DFT results

formula & system & functional & remark & E$_{FS}$^seg, bulk NiAl substitutional site to NiAl fracture surface (negative if bound) [eV] \\
\hline
Ru substituting for Al at the coincidence interface of NiAl(110) with O-terminated α-quartz SiO2(0001) & one solute atom per 1.74 nm², matched at 15:8 surface cells, rotated by 30°, SiO2 strained by 2.9% and 0.8% & r2SCAN meta-GGA & not checked against measurements; an idealized interface, with no sites tried inside the SiO2; the partner has distorted; the conductor would break within itself first; the fracture surfaces are metastable; the bare oxygen-rich face may have a lower form & -1.32 \\